DFT results

Crystal; Symmetry; Functional; Remark; Result
Ba5Ga5Si; P-6m2; DFT (r2SCAN); -; "length of lattice vector a 5.921 Å; unit-cell edge length c 10.84 Å"
monoclinic In6AlGa3P10; Pm; hybrid DFT (HSE06); doubtful: it includes the strain energy of another functional's geometry; alloy formation enthalpy from the R3m parent compounds In3Al2P5 and In3Ga2P5 0.146 meV atom⁻¹